Q: What does r²SCAN+rVV10 give for the ligand transfer F* + AlCl(CH3)2 → CH3* + AlFCl(CH3), which hands CH3 to a top In atom (originally bonded to 6 F; already with 1 CH3 in place of as many F) on (011̄2)-oriented InF₃ surface (in-plane supercell area: 1.17 nm2)?
A: The carbon-indium distance in the transition-state geometry, for the bond that forms is 2.68 angstrom, the aluminum-fluorine distance in the transition-state geometry, for the bond that forms is 2.89 angstrom, the aluminum-carbon distance in the transition-state geometry, for the bond that breaks is 1.99 angstrom, the F-In distance at the transition state, a bond that the reaction breaks, shorter of two is 2.07 angstrom, the F–In distance at the saddle point, longer of two bonds broken by the reaction is 2.10 angstrom and the lower bound on the imaginary frequency of the transition state is 85 cm^-1.